DFT results

When AgLaY4 (space group P4/mmm) is calculated with DFT (r2SCAN), the volume dependence of the magnetic moment, ∂ln m/∂ln V is 0.41 and the hydrostatic bulk modulus is 43.0 GPa.

When Y2H2TeSe (space group P-3m1) is calculated with DFT (r2SCAN), the average electron effective mass is 0.51 m₀.

When Na3LaAc2Te6 (space group C2/m) is calculated with r2SCAN+rVV10 shifted to the HSE06 gap, the refractive index at 36° from [001] at a wavelength of 589 nm is 2.69, the refractive index at 589 nm for light polarized along b is 2.85 and the index of refraction at 47° to the a-axis for a wavelength of 589 nm is 2.85.

When GeRbTe3Tm (space group P2_1/m) is calculated with r2SCAN+rVV10 (remark: 4f levels left out), the convex hull distance ΔE_hull is 17 meV/atom and the crystal density is 5.52 g/cc.

We ran r2SCAN+rVV10 on Br12Rb3Sn4 (space group Im-3) and found that its unscreened plasma energy of the conduction electrons is 2.02 eV, its lowest plasmon energy is 0.93 eV, its onset of interband transitions is 2.27 eV, its energy width of the transparent range above the plasmon is 1.34 eV, its fraction of incident sunlight absorbed by an opaque specimen is 80 % and its luminous transmittance of a 10 nm thick film is 81 %.

We ran r2SCAN+rVV10 on At2Gd2Si (space group P-3m1) and found that its number of electrons in occupied 5d states per Gd atom is 1.9, its centroid of the occupied Gd 5d PDOS (E_VBM = 0) is -2.15 eV, its number of electrons in occupied 4f states per Gd atom is 7.0, its centroid of the occupied Gd 4f PDOS (E_VBM = 0) is -5.20 eV, its number of electrons in occupied 3p states per Si atom is 3.3 and its centroid of the occupied Si 3p PDOS (E_VBM = 0) is -1.00 eV.

When IrSc3 (space group Cmcm) is calculated with DFT (r2SCAN), the (ρλ)_max (worst transport axis) is 46.9 ×10⁻¹⁶ Ω m².

When B3Ca4O10Y (space group Cm) is calculated with r2SCAN + SOC, the spin splitting of the valence band is 0.00 meV and the conduction-band spin splitting Δc is 0.00 meV.